DFT results

Ni₃Pd (#164) by PET-OMat-S (machine-learned potential) (remark: without LO-TO splitting) → highest zone-center phonon 287 cm-1
WMoSe2Te2 (P3m1), +2.25% biaxial strain in the (0001) plane, other dimensions held by PET-MAD-S 1.6+D3(BJ) (machine-learned potential) → energy relative to the unstrained cell 12.01 meV/atom, mean in-plane stress, positive in tension 3.602 GPa
ZnNiSi2O6 (C2/c) by DFT (PBE) → density 4.088 g/cm³, mean distance to the nearest neighbour 1.710 Å, lattice constant a 9.831 Å, lattice constant b 9.161 Å, lattice constant c 5.346 Å, β of the conventional cell 111.2 °
GeSiO4 (Cmmm), on the lattice of SnSiO4 by DFT (PBEsol) (remark: doubtful) → mean electronic relative permittivity 4.659